| Compound | Case | Theory | Remark | Result |
|---|---|---|---|---|
| bare hexagonal La2O3(0001) | ordered monolayer of the carboxylic acid C9H18O2 (R-COOH → RCOO* + H*, R = octyl, H* on a surface anion), 3.74 molecules per nm², 2 per cell | optB88-vdW on rev-vdW-DF2 geometries | this kind of calculation missed its lab check; such changes were mostly too negative; includes a rearrangement of the surface | work function shift relative to the uncoated surface, from the vacuum potential step in the absence of band bending -0.95 eV |
| (111) face of bare rhodium | ordered monolayer of the phosphonic acid C12H27O3P (R-PO(OH)2 → RPO3* + H2, R = dodecyl), 4.02 molecules/nm², 1 per cell | rev-vdW-DF2 | this kind of calculation missed its lab check; such changes were mostly too negative | work function shift relative to the uncoated surface -1.13 eV |
| bare wurtzite ZnO(10-10) | ordered monolayer of the amine C18H39N (R-NH2 → RNH2*, R = octadecyl), 4.47 molecules per nm², 3 per cell | rev-vdW-DF2 | this kind of calculation missed its lab check; such changes were mostly too negative | work function shift relative to the uncoated surface, from the vacuum potential step in the absence of band bending -2.58 eV |
| bare Pt(111) | ordered monolayer of the carboxylic acid C9H18O2 (R-COOH → RCOO* + ½ H2, R = octyl), 3.75 molecules per nm², 1 per cell | BEEF-vdW on rev-vdW-DF2 geometries | this kind of calculation missed its lab check; such changes were mostly too negative | work function shift relative to the uncoated surface -1.66 eV |